HSE gives a vacant O site near the interface of orthorhombic-phase Hf0.5Zr0.5O2(100) on amorphous SiO2 (4.6 Å into the amorphous SiO2 from interface 2, at a site bonded to 2 Si) (remark: one site in one model) a net spin magnetic moment in charge state +2 of 0.00 Bohr magnetons and a shortest Si···Si separation across the vacancy, charge state +2 of 5.26 Å.

HSE predicts that near-interface V_O, SiO2 on the polar faces of GaN (4.4 Å into the amorphous SiO2 from interface 1, the Ga face, (0001), of GaN against SiO2, at a site bonded to 2 Si) (remark: one site in one model) has a net spin magnetic moment in charge state +1 of 1 Bohr magnetons, a shortest Si···Si separation across the vacancy, charge state +1 of 4.73 Å and a largest Hirshfeld-projected spin on any one atom, an Si atom, charge state +1 of 0.61 Bohr magnetons.

HSE predicts that a vacancy of Mo in free-standing monolayer MoS2 (2H) under 2% biaxial compression (remark: the spin is unsure; such sites, shapes and spins missed their lab check) has a net spin magnetic moment (q = +1) of 1 Bohr magnetons.

HSE gives near-interfacial V_O defect containing 2 added H atoms, a-Al2O3 on a-InGaZnO4 (1.2 Å into the amorphous Al2O3 from interface 1) (remark: one site in one model; the passivant doesn't stay bonded at the defect) a net spin magnetic moment in charge state +4 of 0.00 Bohr magnetons.

HSE gives free-standing 2H-MoTe2 monolayer with an Ti interstitial inside the layer (remark: such sites, shapes and spins missed their lab check) a net spin magnetic moment (q = +1) of 1 Bohr magnetons, a nearest-neighbor Ti–Mo distance in charge state +1 of 2.49 Å, a QB(Ti) at q = +1 of 1.34 e, a net spin magnetic moment (q = 0) of 0.0 Bohr magnetons, a nearest-neighbor Ti–Mo distance in charge state 0 of 2.46 Å and a QB(Ti) at q = 0 of 1.36 e.

HSE predicts that a Si vacancy near the interface of SiO2 on 4H-SiC(11-20) (5.3 Å into the 4H-SiC from interface 2, at a site bonded to 4 C) (remark: one site in one model; the defect moves or rebonds away from this site) has a net spin magnetic moment in charge state +1 of 1 Bohr magnetons, a shortest C···C separation across the vacancy, charge state +1 of 1.57 Å and a largest Hirshfeld-projected spin on any one atom, an C atom, charge state +1 of 0.49 Bohr magnetons.

HSE gives V_O–F complex near the a-SiO2/a-InGaZnO4 interface (2.2 Å into the amorphous InGaZnO4 from interface 1) (remark: one site in one model) a net spin magnetic moment in charge state +1 of 0.00 Bohr magnetons, a nearest-neighbour distance of the F atom (F–Ga), q = +1 of 1.873 Å and an IAO charge on the fluorine atom (q = +1) of -0.57 e.

HSE predicts that an O vacancy with added F near the interface of amorphous HfO2 on amorphous InGa3Zn2O8 (0.7 Å into the amorphous InGa3Zn2O8 from interface 1) (remark: one site in one model) has a net spin magnetic moment in charge state +1 of 0.00 Bohr magnetons, a nearest-neighbour distance of the F atom (F–Ga), q = +1 of 1.922 Å and an IAO charge on the fluorine atom (q = +1) of -0.59 e.

HSE predicts that V_N near the Al0.5Ga0.5N/GaN(0001) interface, with the Al0.5Ga0.5N pseudomorphic (1.0 Å into the Al0.5Ga0.5N from interface 1, the Ga face, (0001), of GaN against Al0.5Ga0.5N, at a site bonded to 1 Al + 3 Ga) (remark: one site in one model) has a net spin magnetic moment in charge state 0 of 1 Bohr magnetons, a shortest Ga···Ga separation across the vacancy, charge state 0 of 2.92 Å and a largest Hirshfeld-projected spin on any one atom, an Ga atom, charge state 0 of 0.20 Bohr magnetons.

HSE gives Bi substitutional at the S site of freestanding single-layer 1T-SnS2 (remark: such sites, shapes and spins missed their lab check) a net spin magnetic moment (q = +2) of 1 Bohr magnetons, a nearest-neighbor Bi–S distance in charge state +2 of 2.60 Å, a QB(Bi) at q = +2 of 0.57 e, a net spin magnetic moment (q = +1) of 0.0 Bohr magnetons, a nearest-neighbor Bi–S distance in charge state +1 of 2.57 Å and a height of the Bi atom above the outermost atomic plane (q = +1) of 0.55 Å.

HSE gives a Si monovacancy near the interface between SiO2 and Si(111) (0.9 Å into the Si from interface 1, at a site bonded to 1 O + 3 Si) (remark: one site in one model) a net spin magnetic moment in charge state 0 of 0.00 Bohr magnetons and a shortest interatomic distance across the vacant site, O-Si, for charge state q = 0 of 1.71 Å.

HSE predicts that near-interfacial V_O defect containing 2 added F atoms, a-Al2O3 on a-In3GaZn2O8 (0.6 Å into the amorphous In3GaZn2O8 from interface 2) (remark: one site in one model) has a net spin magnetic moment in charge state 0 of 0.00 Bohr magnetons.

HSE gives near-interfacial V_O defect containing 2 added F atoms, a-Al2O3 on a-InGaZn4O7 (6.4 Å into the amorphous InGaZn4O7 from interface 1) (remark: one site in one model) a net spin magnetic moment in charge state 0 of 0.00 Bohr magnetons.

HSE predicts that interstitial H near the interface of Al2O3 on GaN(0001) (0.8 Å into the GaN from interface 2, the N face, (000-1), of GaN against Al2O3, bonded to 1 N at charge +1, bonded to 3 Al at charge -1) (remark: one site in one model; the H stays a proton, with its electrons on the stack's own atoms) has a net spin magnetic moment in charge state 0 of 1 Bohr magnetons, a nearest-neighbour distance of the H atom (H–N), q = 0 of 1.033 Å, an IAO charge on the hydrogen atom (q = 0) of 0.21 e and a largest Hirshfeld-projected spin on any one atom, an Ga atom, charge state 0 of 0.31 Bohr magnetons.

HSE predicts that an O vacancy near the interface in HfO2/SiO2/Si(001) (1.6 Å into the amorphous HfO2 from interface 2, the first interface of SiO2 with HfO2, at a site bonded to 3 Hf) (remark: one site in one model) has a net spin magnetic moment in charge state -1 of 1 Bohr magnetons, a shortest Hf···Hf separation across the vacancy, charge state -1 of 3.16 Å and a largest Hirshfeld-projected spin on any one atom, an Hf atom, charge state -1 of 0.33 Bohr magnetons.

HSE gives an O vacancy with added F near the interface of SiO2 on Si0.75Ge0.25(001) strained to Si (1.8 Å into the amorphous SiO2 from interface 1) (remark: one site in one model; its depth differs with its charge) a net spin magnetic moment in charge state +1 of 0.00 Bohr magnetons, a nearest-neighbour distance of the F atom (F–Si), q = +1 of 1.674 Å and an IAO charge on the fluorine atom (q = +1) of -0.48 e.

HSE predicts that near-interfacial V_O defect containing 2 added H atoms, a-Al2O3 on a-SiO2 (0.6 Å into the amorphous Al2O3 from interface 1) (remark: one site in one model) has a net spin magnetic moment in charge state +2 of 0.00 Bohr magnetons.

HSE gives interstitial H near the interface of monoclinic ZrO2(001) on amorphous SiO2 (6.3 Å into the amorphous SiO2 from interface 1, bonded to 1 O at charge +1, bonded to 1 Si at charge -1) (remark: one site in one model) a net spin magnetic moment in charge state 0 of 1 Bohr magnetons, an IAO charge on the hydrogen atom (q = 0) of 0.01 e and a largest Hirshfeld-projected spin on any one atom, an H atom, charge state 0 of 0.84 Bohr magnetons.

HSE predicts that a •N=Si2 center near the Si3N4 interface with polar Al0.25Ga0.75N surfaces (3.3 Å into the amorphous Si3N4 from interface 1, the metal face, (0001), of Al0.25Ga0.75N against Si3N4) (remark: one site in one model) has a net spin magnetic moment in charge state 0 of 1 Bohr magnetons, a nearest-neighbour distance of the N atom (N–Si), q = 0 of 1.702 Å, an IAO charge on the nitrogen atom (q = 0) of -0.79 e and a largest Hirshfeld-projected spin on any one atom, an N atom, charge state 0 of 0.69 Bohr magnetons.

HSE predicts that isolated Cl adatom on an unsupported hBN monolayer (remark: such sites, shapes and spins missed their lab check) has a net spin magnetic moment (q = +1) of 0.0 Bohr magnetons, a nearest-neighbor Cl–N distance in charge state +1 of 1.78 Å, a QB(Cl) at q = +1 of 0.10 e, a net spin magnetic moment (q = 0) of 1 Bohr magnetons, a nearest-neighbor Cl–N distance in charge state 0 of 2.54 Å and a QB(Cl) at q = 0 of -0.27 e.

HSE predicts that an adatom of Au on free-standing puckered monolayer SnS (remark: such sites, shapes and spins missed their lab check) has a net spin magnetic moment (q = +1) of 0.0 Bohr magnetons, a nearest-neighbor Au–S distance in charge state +1 of 2.36 Å, a height of the Au atom above the outermost atomic plane (q = +1) of 0.99 Å, a QB(Au) at q = +1 of -0.13 e, a net spin magnetic moment (q = 0) of 1 Bohr magnetons and a nearest-neighbor Au–S distance in charge state 0 of 2.44 Å.

HSE gives Sn substitutional at the Hf site of freestanding single-layer 1T-HfS2 (remark: such sites, shapes and spins missed their lab check) a net spin magnetic moment (q = +2) of 0.0 Bohr magnetons, a nearest-neighbor Sn–S distance in charge state +2 of 2.48 Å, a QB(Sn) at q = +2 of 1.72 e, a net spin magnetic moment (q = 0) of 0.0 Bohr magnetons, a nearest-neighbor Sn–S distance in charge state 0 of 2.56 Å and a QB(Sn) at q = 0 of 1.75 e.

HSE gives an O vacancy with added 2 H near the interface of amorphous HfO2 on amorphous In2O3 (2.0 Å into the amorphous HfO2 from interface 1) (remark: one site in one model) a net spin magnetic moment in charge state +2 of 0.00 Bohr magnetons.

HSE gives a Ge dangling bond (backed by two Si and one Ge) with added H near the interface of SiO2 on relaxed Si0.5Ge0.5(001) (1.4 Å into the Si0.5Ge0.5 from interface 1) (remark: one site in one model) a net spin magnetic moment in charge state 0 of 0.00 Bohr magnetons.